Calculated properties

[SevenNet-l3i5 (machine-learned potential)] ZnTiSiO₅ in Cc, #9, Zn-site Al (Al_Zn), 1-in-4 replacement: substitution energy = -2.55 eV
[r²SCAN] WMo3 in Fm-3m, Fe substituting for Mo (next to 4 Mo and 4 W), 4.17% Fe: unit cell dimension a = 6.297 Å, average bond length at the dopant site (8 nearest neighbors) = 2.726 Å, relative change in mean atomic volume = -0.638 %
[HSE06] Cd4Se3Te in R3m, (11-20) surface, 4.4 Å film: ⟨d_NN⟩ = 2.602 Å, separation of the film's two opposite outermost atomic planes = 3.045 Å, minimum atomic pair distance r_min = 2.574 Å
[r²SCAN] PdPtNiTe₆ in P312, #149: mean density of states in a window of roughly ±0.4 eV centred on E_F = 0.448 states/eV per atom, Pd₂NiTe₆–Pt₂NiTe₆ mixing energy (P3̄1m endmembers as reference) = 1.933 meV/atom
[HSE06] La₄InCl₅ in P1̄, #2, neutral La vacancy (V_La) (next to 4 Cl and 2 In), 30-site supercell: mean density of states in a window of roughly ±0.4 eV centred on E_F = 0.305 states/eV per atom
[WC] NiFe, (110)-cut slab, ~9 Å slab cut parallel to the {100} planes of the cubic parent structure: magnetization M = 1.67 Bohr magnetons per atom
[GFN1-xTB (tight binding)] TiS in P-6m2, Au substituting for Ti, 1 in 18: mean density of states in a window of roughly ±0.4 eV centred on E_F = 2.441 states/eV per atom
[PBEsol] Zn2In2O5 in R3m: harmonic mean of the directional hole effective masses = 1.776 m₀, Hill shear modulus = 45.26 GPa, Young's modulus (Voigt–Reuss–Hill average) = 123.2 GPa, elastic stiffness constant C11 = 224.8 GPa, elastic stiffness constant C12 = 151.9 GPa
[PBEsol+DMFT] TiCr₃CuTe₈ in R3m, #160: calculated E_g = 0.00 eV
[r²SCAN] Ag₃Cu (112̄0) surface in P6̄m2, #187, d_slab = 8.4 Å: E_surf = 1.04 J m⁻²
[PET-MAD-S 1.6 (machine-learned potential)] HfZr₄C₄ in I4/m, #87: formation energy from the elements = -1.00 eV atom⁻¹
[HSE06] Ti₅P₃ in P6₃/mcm, #193, neutral Ti-on-P antisite (Ti_P), 32-site supercell: mean density of states in a window of roughly ±0.4 eV centred on E_F = 0.556 states/eV per atom
[PBEsol] Na2AgCl3 in C2/m: bulk elastic modulus = 34 GPa
[LDA] chalcopyrite CuGaS₂, Ga-site Na (Na_Ga), 1-in-8 replacement (remark: doubtful: it includes the strain energy of another functional's geometry): substitution energy = 1.22 eV
[TASK] GeSi₅ (0001) surface in R32, #155, 12.7 Å layer with hydrogen surface passivation: CBM depth below vacuum = 3.37 eV
[BLYP+D3(BJ)] BaPbAlBiO₆ in F4̄3m, #216: formation energy from the elements = -2.06 eV atom⁻¹
[PBEsol] Mg₄In₃ (0001) surface in P6₃/m, #176, d_slab = 10.6 Å (remark: doubtful): mean density of states in a window of roughly ±0.2 eV centred on E_F = 0.307 states/eV per atom
[r²SCAN] Y₆Rh₅Ga in C2/m, #12, neutral Y vacancy (V_Y) (next to 2 Ga, 6 Rh and 6 Y), 24-site supercell: mean density of states in a window of roughly ±0.4 eV centred on E_F = 0.581 states/eV per atom
[SOGGA] Mn₄CoNiAl₂ in P4̄m2, #115 (remark: doubtful): mean density of states in a window of roughly ±0.4 eV centred on E_F = 0.730 states/eV per atom, electron spin polarization in an energy window around E_F = 15.68 %, highest spin moment of any atom = 2.572 μ_B
[vdW-DF-cx] AgCu in R3̄m, #166: mean density of states in a window of roughly ±0.4 eV centred on E_F = 0.283 states/eV per atom
[DD-r2SCANH] ordered Sc₀.₅In₀.₅N in C2/c, #15, neutral native N interstitial (Nᵢ), 32-site supercell: calculated E_LUMO − E_HOMO = 1.074 eV, net spin magnetisation per cell = 1 μ_B, highest spin moment of any atom = 0.261 μ_B
[PBEsol] TiMoMn₄ in F4̄3m, #216, Mn-site Cd (Cd_Mn), 1-in-16 replacement: substitution energy = 2.40 eV
[r²SCAN] RbTlIn₂I₂Cl₂ in P2/m, #10 (remark: doubtful): electron effective mass = 0.46 m₀
[HISS] ordered MoS₁.₂₅Se₀.₅Te₀.₂₅, neutral Se vacancy (V_Se) (site 2 of 2) in a sheet, 36-site supercell: calculated largest E_g near the Fermi energy = 1.609 eV, calculated E_LUMO − E_HOMO = 1.609 eV